First-principles data

trigonal Co2Cu9Sb in No. 164
functional: TM
remark: not the ground state
calculated bandgap: 0.0 eV

tetragonal NbTl2CsTe4 in No. 121
functional: TASK
calculated bandgap: 2.3 eV